DFT results

[HSE06+D3(BJ)] CF2OS in No. 14 (remark: doubtful): hole mass (harmonic mean over directions) = 3.921 m_e
[vdW-DF2] Au6NiTa in No. 123: volume = 19.2 Å³ per atom
[B1WC] Ba4Ca2GeSnTe8 in No. 12, sheared by +4.5% between the [001] and [010] axes: computed band gap = 2.17 eV
[MS2] CsNbS2 in No. 187: volume = 22.5 Å³ per atom